Simulation summary

r²SCAN run on NaRa2O6Br [Fm-3m, #225], on the lattice of NaRa2O6I finished: mean nearest-neighbour (NN) spacing = 2.118 angstrom, average distance from the Br site to its 6 nearest neighbors = 1.816 angstrom
GGA-PBEsol run on rutile MgF2 [P4_2/mnm, #136], +3% shear strain between [001] and [110] finished: mean nearest-neighbour (NN) spacing = 1.983 angstrom, min. F–1NN distance = 1.983 angstrom, distance from F to its farthest first-shell neighbor = 2.012 angstrom
r²SCAN run on L10 MnAl, +1% uniaxial strain along [100], other dimensions held finished: mean nearest-neighbour (NN) spacing = 2.656 angstrom, min. Mn–1NN distance = 2.656 angstrom, distance from Mn to its farthest first-shell neighbor = 2.742 angstrom
HSE run on BaMnWO6 [P312, #149], +2% uniaxial strain along [11-20], other dimensions held finished: mean nearest-neighbour (NN) spacing = 1.993 angstrom, min. Ba–1NN distance = 2.703 angstrom, distance from Ba to its farthest first-shell neighbor = 2.732 angstrom
r²SCAN run on La2SbSe [R-3m], on the lattice of La2AsSe finished: mean nearest-neighbour (NN) spacing = 3.055 angstrom, average distance from the Sb site to its 6 nearest neighbors = 3.126 angstrom
HSE06+D3 run on HgF [I4/mmm] (remark: doubtful: two programs disagree under rVV10) finished: mean nearest-neighbour (NN) spacing = 2.143 angstrom, min. F–1NN distance = 2.143 angstrom, distance from F to its farthest first-shell neighbor = 2.143 angstrom
r²SCAN run on TiNbGe [I4/mmm, #139], on the lattice of TiVGe finished: mean nearest-neighbour (NN) spacing = 2.507 angstrom, average distance from the Nb site to its 8 nearest neighbors = 2.620 angstrom
r²SCAN run on TiNbMoCu [F-43m, #216], +1% biaxial strain in the (001) plane, other dimensions held finished: mean nearest-neighbour (NN) spacing = 2.740 angstrom, min. Nb–1NN distance = 2.740 angstrom, distance from Nb to its farthest first-shell neighbor = 2.740 angstrom